Calculated properties

Within r²SCAN, Cu₃Zn₂Al₂ [#166] is found to have a K_0 of 119 GPa.

Within r2SCAN+rVV10, BaZnCl₄ [#52] is found to have a K_0 of 27 GPa.

Within r²SCAN, silver tetrafluoroaurate [#70] is found to have a K_0 of 38 GPa.

Within r²SCAN, CaRhIrP₂ [#154] is found to have a K_0 of 142 GPa.

SrAlP [#62] was studied in r²SCAN, where its K_0 equals 56 GPa.

La₃Ga₅ZrO₁₄ [#150] was studied in r²SCAN, where its K_0 equals 134 GPa.

CsCl-type HfCo was studied in r²SCAN, where its K_0 equals 152 GPa.

ordered BaIn₀.₅Ga₃.₅ [#115] was studied in r²SCAN, where its K_0 equals 52 GPa.

tantalum ditelluride [#12] was studied in r2SCAN+rVV10, where its K_0 equals 35 GPa.

La₃MoC₃ [#63] was studied in r²SCAN, where its K_0 equals 91 GPa.

La₃AgN₃ [#123] was studied in r²SCAN, where its K_0 equals 117 GPa.

C₈H₂O₃Br₂ [#2] was studied in r2SCAN+rVV10, where its K_0 equals 13 GPa.

Within r²SCAN, PdAgSn₄ [#123] is found to have a K_0 of 73 GPa.

Within r²SCAN, Ag2TeO4 [Pbam] is found to have a K_0 of 101 GPa.

Within r²SCAN, ZrOsGe [#189] is found to have a K_0 of 213 GPa.

Ca₂ScVO₆ [#14] was studied in r²SCAN, where its K_0 equals 175 GPa.

Ba2Mg12Ga7 [P-3] was studied in r²SCAN, where its K_0 equals 43 GPa.

Within r²SCAN, Fe₂NiRh₉ [#123] is found to have a K_0 of 247 GPa.

Cs2HfF6 [P-3m1] was studied in r²SCAN, where its K_0 equals 25 GPa.

Cs3SmP2S8 [P21/c] was studied in r2SCAN+rVV10, where its K_0 equals 22 GPa.

Within r²SCAN, Ag₃SnSe₃ [#148] is found to have a K_0 of 40 GPa.

Sr₂PdAuN [#123] was studied in r²SCAN, where its K_0 equals 67 GPa.

Within r²SCAN, Ba3YRh2O9 [P-3m1] is found to have a K_0 of 153 GPa.

Within r²SCAN, Zr3NiPd3As4 [Pm] is found to have a K_0 of 136 GPa.